Simulation summary

## GeBiIn<sub>3</sub>Te<sub>7</sub> (P3m1, no. 156)
r2SCAN+rVV10 results
density of states within about 0.4 eV of the Fermi level: 0.226 states/eV per atom

## TaSiC<sub>2</sub> (Pm, no. 6), -2.25% strain along the [001] axis, no transverse cell relaxation
GGA-PBE results
density of states within about 0.4 eV of the Fermi level: 0.342 states/eV per atom
energy relative to the unstrained cell: 6.421 meV/atom
uniaxial stress, positive in tension: -7.426 GPa